Crystal; System; Functional; Remark; Result
bare Ti(0001); "surface Ti atom (bonded to 9 Ti, and to O and C of the adsorbate; level with the adsorbate-free surface's top heavy atom; one of 2 alike) beside reacted HCOOH (split into CHO2 (on Ti) and H (on Ti)), coverage 0.84 per nm²"; r²SCAN ΔSCF on r²SCAN+rVV10 geometries; "its lab check passed, but had no case like this; other products may be lower"; "BE(Ti 2p3/2) relative to the Fermi edge with single-line experimental calibration 453.76 eV; titanium 2p3/2 core-electron binding energy shift (ΔCEBE) from the same level in the substrate 0.04 eV; Ti 2p3/2 initial-state shift vs. the substrate line 0.10 eV; final-state term of ΔEB(Ti 2p3/2) relative to the substrate peak -0.06 eV"
clean C54 TiSi₂(001) surface; "surface Ti atom (bonded to H and 7 Si, and to C of the adsorbate; level with the adsorbate-free surface's top heavy atom) beside intact adsorbed SiH3(NiPr2), adsorbate coverage of 0.64 per nm²"; PBEsol ΔSCF on r²SCAN+rVV10 geometries; "its lab check passed, but had no case like this; the thin slab distorts; the surface is metastable, as it has a lower form; its calibration, in a metal, may not carry over; a bond of the surface opens"; BE(Ti 2p3/2) relative to the Fermi edge with single-line experimental calibration 453.86 eV